Calculated properties

Calculations on F on N's site next to In on Ga's site in wurtzite GaN in P63mc (charge +2, atom: F with 3 Ga at 2.17 to 2.26 Å and 1 In at 2.27 Å, part of the defect) with HSE06 ΔSCF on r2SCAN geometries (remark: such values missed their lab check, which had only other elements) yield a core-level F 1s binding-energy shift (relative to F on N's site at charge +2) of 0.15 eV.

Calculations on an O vacancy near the interface of Hf0.5Zr0.5O2/SiO2 on Si(001) (3.6 Å into the amorphous Hf0.5Zr0.5O2 from interface 2, the first interface of SiO2 with Hf0.5Zr0.5O2, at a site bonded to 1 Hf + 3 Zr, Fermi level at the VBM of Si, against O2 molecules) with HSE06 (remark: one site in one model; not checked against measurements) yield a formation energy (charge 0) of 5.09 eV.